* plutonium dioxide (PuO2) [Fm-3m], (110) slab, top layer PuO2, then PuO2: r2SCAN meta-GGA specific surface energy 1.41 J/m^2
* V3BiSr2O11 [P-1]: r2SCAN meta-GGA convex hull distance ΔE_hull 0.0 meV per atom, cohesive energy Ec 5.72 eV atom⁻¹, ρ_calc 4.82 g/cc, formation energy per atom including spin-orbit coupling -2.679 eV atom⁻¹
* AlPt2Ti2Sb(101) [I-42d], top layer a half layer of Pt, then TiSb, from the bulk band edges: HSE06 hybrid DFT VBM depth below vacuum 4.73 eV
* Cs3HgCl5 [Pnma], (011) surface, ending in Cl over Cl and Hg, from the bulk band edges: r2SCAN+rVV10 E_vac − E_CBM 3.75 eV
* NaTaOCl4 [C2]: r2SCAN+rVV10 E_form -2.09 eV atom⁻¹
* IGZO (InGaZnO4) [P2/m], Ga–H defect pair (Ga_Zn–H_i), ordered alloy structure: PBE0 (remark: at or just beyond a band edge in HSE06) (2+/0) thermodynamic transition level above the valence band edge 3.54 eV, (2+/0) thermodynamic transition level below the conduction band edge 0.14 eV
* Ir3Ta2MgSb3 [Cc], substitutional N impurity at the Sb site, 4a (0.27, 0.42, 0.75): HSE06 hybrid DFT (2-/3-) thermodynamic transition level above the valence band edge 0.74 eV, (2-/3-) thermodynamic transition level below the conduction band edge 0.79 eV, (3-/4-) thermodynamic transition level above the valence band edge 1.04 eV, (3-/4-) thermodynamic transition level below the conduction band edge 0.49 eV
* Ca3AlN3 [P21/c], Li on Ca's site, site 4e at 0.35 0.72 0.8, in the growth that favours it most: r2SCAN with HSE06 band edges (remark: further charges may be stable) defect formation energy at the valence band maximum (q = +1) 1.71 eV, defect formation energy at the valence band maximum (q = 0) 1.57 eV, defect formation energy at the valence band maximum (q = -1) 2.21 eV
* CaB2C2(001) [I4/mcm], top layer a half layer of Ca, then B2C2: r2SCAN meta-GGA outward displacement of the outermost Ca atoms relative to the slab centre -0.39 Å
* Zn4RhSc(110) [F-43m], top layer a half layer of Zn, then ScRhZn2, from the bulk band edges: HSE06 hybrid DFT VBM depth below vacuum 3.81 eV
* 3C-silicon carbide, vacancy-assisted diffusion of substitutional Sn on Si sites, 1+ charge state, unpaired electrons: 1: r2SCAN meta-GGA E_mig for 3D diffusion 7.26 eV, maximum saddle-point energy of jumps in which the solute moves 6.07 eV
* Rh3Ca4H12(110) [Im-3m], top layer a half layer of H, then 2 H and Ca2Rh2H2: r2SCAN meta-GGA work function 3.92 eV
* strontium thioaluminate (SrAl2S4) [Fddd], substitutional Eu impurity at the Sr site, 8a (0.12, 0.12, 0.12): r2SCAN with HSE06 band edges number of singly occupied orbitals in the +1 charge state 6, number of singly occupied orbitals in the 0 charge state 7
* 6H-zinc sulfide, S-site vacancy, on the 2b lattice site, (x, y, z) = (1/3, 2/3, 0.29): r2SCAN with HSE06 band edges emission FWHM at 300 K for hole capture in charge state +1 0.58 eV
* Mg3ZnO4 [P4/mmm], Al on Mg's site, site 1a at 0 0 0: HSE06 hybrid DFT (+/0) thermodynamic transition level above the valence band edge 4.49 eV, (+/0) thermodynamic transition level below the conduction band edge 0.03 eV
* Al3ScN4 [Cm], substitutional Mg impurity at the Sc site: HSE06 hybrid DFT (+/0) thermodynamic transition level above the valence band edge 0.06 eV, (+/0) thermodynamic transition level below the conduction band edge 4.97 eV, (0/-) thermodynamic transition level above the valence band edge 0.93 eV, (0/-) thermodynamic transition level below the conduction band edge 4.09 eV